Computed values

* Sc₃ZnAl (Cmcm, no. 63): r²SCAN avg. Bader vol. (Sc) 14.7 Å3, avg. Bader vol. (Zn) 25.2 Å3, avg. Bader vol. (Al) 29.7 Å3
* HfBi2 (Pnnm): r2SCAN+rVV10 avg. Bader vol. (Hf) 16.9 Å3, avg. Bader vol. (Bi) 31.2 Å3
* V₃Ni₁₂Al (P6̄m2, no. 187): r²SCAN avg. Bader vol. (V) 9.1 Å3, avg. Bader vol. (Ni) 11.8 Å3, avg. Bader vol. (Al) 5.0 Å3
* La₁₁In₆Ge₄ (I4/mmm, no. 139): r²SCAN avg. Bader vol. (La) 25.8 Å3, avg. Bader vol. (In) 35.3 Å3, avg. Bader vol. (Ge) 35.1 Å3
* RbPtP (P6̄m2, no. 187): r2SCAN+rVV10 avg. Bader vol. (Rb) 26.4 Å3, avg. Bader vol. (Pt) 27.3 Å3, avg. Bader vol. (P) 21.6 Å3
* C₁₂H₁₁N₃O₂ (P1̄, no. 2): r2SCAN+rVV10 avg. Bader vol. (C) 9.6 Å3, avg. Bader vol. (H) 6.2 Å3, avg. Bader vol. (O) 15.1 Å3, avg. Bader vol. (N) 14.0 Å3
* ThZn₃Ga (I4mm, no. 107): r²SCAN avg. Bader vol. (Th) 24.0 Å3, avg. Bader vol. (Zn) 16.6 Å3, avg. Bader vol. (Ga) 19.0 Å3
* MoPt₁₂Al₃ (P4/mmm, no. 123): r²SCAN avg. Bader vol. (Mo) 12.0 Å3, avg. Bader vol. (Pt) 17.5 Å3, avg. Bader vol. (Al) 5.4 Å3
* La₄RhPS₂ (P2/m, no. 10): r2SCAN+rVV10 avg. Bader vol. (La) 22.4 Å3, avg. Bader vol. (Rh) 31.2 Å3, avg. Bader vol. (P) 31.1 Å3, avg. Bader vol. (S) 29.4 Å3
* La₂Pd₃GaAl₄ (P4̄m2, no. 115): r²SCAN avg. Bader vol. (La) 22.3 Å3, avg. Bader vol. (Pd) 29.4 Å3, avg. Bader vol. (Ga) 23.6 Å3, avg. Bader vol. (Al) 10.7 Å3
* Y4SiAsTe2 (P2/m): r2SCAN+rVV10 avg. Bader vol. (Y) 16.4 Å3, avg. Bader vol. (Si) 35.1 Å3, avg. Bader vol. (As) 34.4 Å3, avg. Bader vol. (Te) 40.2 Å3
* LaMgRhSn₂ (P4/nmm, no. 129): r²SCAN avg. Bader vol. (La) 24.3 Å3, avg. Bader vol. (Mg) 8.3 Å3, avg. Bader vol. (Rh) 22.9 Å3, avg. Bader vol. (Sn) 32.8 Å3
* YSc4Ni5 (P4/mmm): r²SCAN avg. Bader vol. (Y) 15.5 Å3, avg. Bader vol. (Sc) 10.9 Å3, avg. Bader vol. (Ni) 20.7 Å3
* Ba8Pd2PtIn (P2/m): r²SCAN avg. Bader vol. (Ba) 43.6 Å3, avg. Bader vol. (Pd) 51.1 Å3, avg. Bader vol. (Pt) 48.6 Å3, avg. Bader vol. (In) 79.2 Å3
* ZrFeB₄ (Cmmm, no. 65): r²SCAN avg. Bader vol. (Zr) 11.4 Å3, avg. Bader vol. (Fe) 9.2 Å3, avg. Bader vol. (B) 8.0 Å3
* Y₂Pt₃Ga₉ (C2/c, no. 15): r²SCAN avg. Bader vol. (Y) 15.6 Å3, avg. Bader vol. (Pt) 22.9 Å3, avg. Bader vol. (Ga) 15.4 Å3
* CaNi₂Si₃ (Cmcm, no. 63): r²SCAN avg. Bader vol. (Ca) 13.5 Å3, avg. Bader vol. (Ni) 13.0 Å3, avg. Bader vol. (Si) 16.1 Å3
* ScFe₂Al₁₀ (Cmcm, no. 63): r²SCAN avg. Bader vol. (Sc) 12.0 Å3, avg. Bader vol. (Fe) 30.3 Å3, avg. Bader vol. (Al) 12.1 Å3
* Li₂AlF₅ (Cmcm, no. 63): r²SCAN avg. Bader vol. (Li) 3.1 Å3, avg. Bader vol. (Al) 3.0 Å3, avg. Bader vol. (F) 15.3 Å3
* NiAu5Zn4 (P4/mmm): r²SCAN avg. Bader vol. (Ni) 10.9 Å3, avg. Bader vol. (Au) 19.4 Å3, avg. Bader vol. (Zn) 11.2 Å3
* AgIn₄Ga (I4/mcm, no. 140): r²SCAN avg. Bader vol. (Ag) 22.1 Å3, avg. Bader vol. (In) 24.8 Å3, avg. Bader vol. (Ga) 19.7 Å3
* RaHgF₅ (Immm, no. 71): r²SCAN avg. Bader vol. (Ra) 30.6 Å3, avg. Bader vol. (Hg) 16.1 Å3, avg. Bader vol. (F) 17.5 Å3
* LaPt₃Si (I4mm, no. 107): r²SCAN avg. Bader vol. (La) 19.4 Å3, avg. Bader vol. (Pt) 21.5 Å3, avg. Bader vol. (Si) 9.2 Å3
* Zr₂Ir₂Ge (C2/c, no. 15): r²SCAN avg. Bader vol. (Zr) 13.5 Å3, avg. Bader vol. (Ir) 21.9 Å3, avg. Bader vol. (Ge) 17.1 Å3
* Sc2AlSi2 (C2/m): r²SCAN avg. Bader vol. (Sc) 11.9 Å3, avg. Bader vol. (Al) 10.8 Å3, avg. Bader vol. (Si) 26.6 Å3
* C₁₈H₂₈CoN₆O₁₂ (P1̄, no. 2): r2SCAN+rVV10 avg. Bader vol. (N) 12.4 Å3, avg. Bader vol. (H) 5.2 Å3, avg. Bader vol. (Co) 9.4 Å3, avg. Bader vol. (C) 7.5 Å3, avg. Bader vol. (O) 16.8 Å3
* Rh2Au3Zn4 (P-3m1): r²SCAN avg. Bader vol. (Rh) 16.6 Å3, avg. Bader vol. (Au) 18.7 Å3, avg. Bader vol. (Zn) 10.8 Å3
* C₁₂H₁₈Cl₄N₂ (P1̄, no. 2): r2SCAN+rVV10 avg. Bader vol. (C) 9.3 Å3, avg. Bader vol. (H) 6.2 Å3, avg. Bader vol. (N) 11.1 Å3, avg. Bader vol. (Cl) 31.0 Å3
* Ni₃B (Pnma, no. 62): r²SCAN avg. Bader vol. (Ni) 9.9 Å3, avg. Bader vol. (B) 6.9 Å3
* LuNiGa₂ (Cmcm, no. 63): r²SCAN avg. Bader vol. (Lu) 14.6 Å3, avg. Bader vol. (Ni) 15.6 Å3, avg. Bader vol. (Ga) 17.3 Å3
* CaPt₄Au (F4̄3m, no. 216): r²SCAN avg. Bader vol. (Ca) 11.9 Å3, avg. Bader vol. (Pt) 18.5 Å3, avg. Bader vol. (Au) 20.6 Å3
* SbAsP₂ (Cm, no. 8): r2SCAN+rVV10 avg. Bader vol. (Sb) 25.4 Å3, avg. Bader vol. (As) 23.5 Å3, avg. Bader vol. (P) 22.2 Å3